tetragonal Co7Ga [I4/mmm, tetragonal] was studied in BLYP, where its net magnetic moment μ equals 1.20 Bohr magnetons per atom.
Within PBEsol+SOC, hexagonal PrNiGe [P6_3/mmc, hexagonal] is found to have a net magnetic moment μ of 0.55 Bohr magnetons per atom.
Within SCAN, trigonal Mn2Co3Ge [P-3m1, trigonal] is found to have a net magnetic moment μ of 1.50 Bohr magnetons per atom.
Within TM, cubic NbVBr6 [Fm-3m, cubic] (at 2 GPa) is found to have a net magnetic moment μ of 0.25 Bohr magnetons per atom.